We ran HSE on Pb2STe [R-3m, #166] (at 2 GPa) and found that its calculated smallest direct gap is 0.861 eV.
When InBiTa2O8 [P-1, #2] (under biaxial strain of +1.6% in the (001) plane) is calculated with HSE, the calculated smallest direct gap is 4.412 eV, the energy relative to the unstrained cell is 4.917 meV/atom and the mean in-plane stress, positive in tension is 3.715 GPa.